Calculated properties

Cs2ClBr [#12], +1.6% biaxial strain in the (001) plane
functional: PBEsol
remark: doubtful
hole effective mass m_h* harmonically averaged over directions: 2.298 m₀

Ti2La2O7 [#227], on the lattice of La2Zr2O7
functional: PBE
remark: doubtful
hole effective mass m_h* harmonically averaged over directions: 1.448 m₀